First-principles data

According to HSE06 (relaxed in HSE06), an O vacancy holding one H in amorphous In-Ga-Mg oxide (In:Ga:Mg = 1:1:1) (remark: a learned potential made the glass; not checked against measurements) has a standard deviation over sites of the reaction energy per H of filling the vacancy from H2 gas (charge 0 when empty and +1 when filled, Fermi level at the conduction band minimum) of 0.45 eV and a standard deviation over sites of the reaction energy per H of filling the vacancy from H2 gas (charge +2 when empty and +1 when filled, Fermi level at the conduction band minimum) of 0.46 eV.